[r2SCAN] tetragonal Ga2In2AsSb3 in P4mm, No. 99: density of states within about 0.2 eV of the Fermi level = 0.564 states/eV per atom
[PBEsol] Pb in Im-3m, -0.5% uniaxial strain along [001]: density of states within about 0.2 eV of the Fermi level = 0.574 states/eV per atom, mean Fermi velocity = 13.51 10⁵ m/s, energy relative to the unstrained cell = -0.253 meV/atom, uniaxial stress, positive in tension = 0.318 GPa
[N12] tetragonal Pt4Cu3Co in P4/mmm, No. 123, fixed CoCu3Al4 cell: density of states within about 0.2 eV of the Fermi level = 0.887 states/eV per atom, spin polarisation near the Fermi level = -45.67 %, largest spin moment on one atom = 1.854 μB
[PBEsol] tetragonal GaNiSe2 in P-4m2, No. 115, external pressure of 6 GPa: density of states within about 0.2 eV of the Fermi level = 0.582 states/eV per atom, mean Fermi velocity = 3.358 10⁵ m/s
[PBEsol+SOC] tetragonal GaAu3Sr in I4mm, No. 107: density of states within about 0.2 eV of the Fermi level = 0.434 states/eV per atom
[LDA] tetragonal Cu4KS3 in P4/mmm, No. 123, -2% biaxial strain parallel to (001): density of states within about 0.2 eV of the Fermi level = 0.441 states/eV per atom
[vdW-DF3-opt2] tetragonal AlCo3Mo2 in P4/mmm, No. 123: density of states within about 0.2 eV of the Fermi level = 0.517 states/eV per atom
[HSE06] cubic Al2Pd in Fm-3m, No. 225, -1% biaxial strain parallel to (110): density of states within about 0.2 eV of the Fermi level = 0.326 states/eV per atom, mean Fermi velocity = 12.44 10⁵ m/s, energy relative to the unstrained cell = 2.284 meV/atom, mean in-plane stress, positive in tension = -2.017 GPa
[HSE06] tetragonal Ag3Ni2 in I4/mmm, No. 139 (remark: doubtful: the cell isn't fully relaxed): density of states within about 0.2 eV of the Fermi level = 0.283 states/eV per atom, spin polarisation near the Fermi level = -14.48 %, largest spin moment on one atom = 1.011 μB
[LDA] monoclinic SnHgCu2STe3 in Cm, No. 8, +1% uniaxial deformation along [010]: density of states within about 0.2 eV of the Fermi level = 0.067 states/eV per atom
[r2SCAN] tetragonal Nb5Se4 in I4/m, No. 87, +2% biaxial strain parallel to (110): density of states within about 0.2 eV of the Fermi level = 0.518 states/eV per atom, energy relative to the unstrained cell = 9.785 meV/atom, mean in-plane stress, positive in tension = 3.997 GPa
[PBEsol] L10 IrV in P4/mmm, No. 123: density of states within about 0.2 eV of the Fermi level = 1.079 states/eV per atom, mean Fermi velocity = 4.504 10⁵ m/s, shear modulus (Hill average) = 136.3 GPa, Young's modulus (Hill average) = 355.4 GPa, elastic constant C11 = 548.0 GPa, elastic constant C12 = 122.6 GPa